compound; symmetry; case; method; result
TlZnInCl6; P312; -; DFT-r2SCAN; lowest optical phonon at the zone centre (negative if imaginary) 40.23 cm⁻¹
CuGeSbTe; R3m; -; DFT (LDA); lowest optical phonon at the zone centre (negative if imaginary) 41.22 cm⁻¹
Nb2Cr3Mo; R-3m; -; DFT-HSE06; lowest optical phonon at the zone centre (negative if imaginary) 163.7 cm⁻¹
TaNb4; R-3m; using the TaMo4 cell parameters; DFT-PBEsol; lowest optical phonon at the zone centre (negative if imaginary) 138.8 cm⁻¹
Pt2Rh3Al5; P4/mmm; -; MACE-MPA-0 (machine-learned potential); lowest optical phonon at the zone centre (negative if imaginary) 50.31 cm⁻¹
Cd2SSe; I41/amd; at 2 GPa; optB88-vdW; lowest optical phonon at the zone centre (negative if imaginary) 33.21 cm⁻¹
IrGe2; Fm-3m; -; PET-OMat-S (machine-learned potential); lowest optical phonon at the zone centre (negative if imaginary) 157.5 cm⁻¹
CuAsSe; P-3m1; -; DFT-PBEsol; "lowest optical phonon at the zone centre (negative if imaginary) 49.05 cm⁻¹; resistivity from phonons at 300 K (in the basal plane) 43.29 μΩ cm; resistivity from phonons at 300 K (along c) 60.76 μΩ cm; electron-phonon coupling constant λ 0.479; electrons' mean free path at 300 K 5.290 nm"